Calculated properties

free-standing brookite TiO<sub>2</sub>(210) slab with 4 cation layers, Miller indices referred to a 9.2 × 5.4 × 5.1 Å cell, clean surface; r²SCAN+rVV10 (remark: not checked against measurements; these methods wrongly put other TiO2 phases below rutile); energy difference ΔE relative to the bulk tetragonal rutile (P42/mnm) phase 299.4 meV per cation; energy of the parent bulk crystal relative to bulk rutile (P42/mnm) -15.8 meV per cation